First-principles data

We ran r2SCAN meta-GGA on Ag3Cd2SbO6 (space group No. 12) and found that its average Sb-site bond length (6 nearest neighbors) is 2.002 Å.

When Sb2S3 (space group P21/m) is calculated with GGA-PBEsol, the average Sb-site bond length (6 nearest neighbors) is 2.788 Å.